According to transition-state theory on optB88-vdW//r²SCAN+rVV10 (no better than guessing on published processes), the initial uptake of SiH2Cl2 with no inhibitor on bare buckled-dimer Ge(100)-p(2×2) vs a-Al2O3 (7.2 OH/nm²) (under 10 Pa of precursor) (remark: r2SCAN+rVV10 missed its lab check on sticking probabilities; first steps on ideal surfaces, not a film's selectivity; one patch of a glass that a learned potential made; the limits are for a further step that takes 1 s or no time; the slab has a lower form; this approach missed its lab check on selectivity; uptake on Al2O3 may be too high) has a lower bound on log10 of the ratio of the uptake rate on bare Ge to that on Al2O3 at 400 °C of -6.2, a lower bound on log10 of the ratio of the uptake rate on bare Ge to that on Al2O3 at 500 °C of -7.2, a lower bound on log10 of the ratio of the uptake rate on bare Ge to that on Al2O3 at 600 °C of -7.8, an upper bound on log10 of the ratio of the uptake rate on bare Ge to that on Al2O3 at 400 °C of -3.7, an upper bound on log10 of the ratio of the uptake rate on bare Ge to that on Al2O3 at 500 °C of -3.5 and an upper bound on log10 of the ratio of the uptake rate on bare Ge to that on Al2O3 at 600 °C of -3.2.